First-principles data

Hf2Zr2Se7Te [Cm] / r2SCAN+D3(BJ) / a-axis lattice constant 26.04 Å / unit-cell parameter b 3.791 Å / c-axis length 6.571 Å / crystallographic density D_x 6.453 g/cc / average nearest-neighbor distance 2.687 Å / lattice parameter β (conventional cell) 104.6 deg